DFT results

With GGA-PBEsol, we obtain for orthorhombic PbPt3Si2Ti3 [No. 44] a volume of 18 Å³/atom.
With vdW-DF2, we obtain for tetragonal AlN5Sb4 [No. 119] a volume of 18 Å³/atom.